DFT results

InGaZnO4 in the amorphous state, Zn atom (bonded to 5 O; 3.07 Å from the defect) at interstitial H (charge +1; as a hydroxyl; nearest metals Zn at 2.3 Å, In at 2.5 Å, Zn at 2.6 Å, Ga at 2.6 Å and Zn at 2.8 Å) / LAK on r2SCAN geometries (remark: such values missed their lab check; a learned potential made the glass; the sign means little, as η is near 1) / quadrupole coupling C_Q of ⁶⁷Zn: -17.5 MHz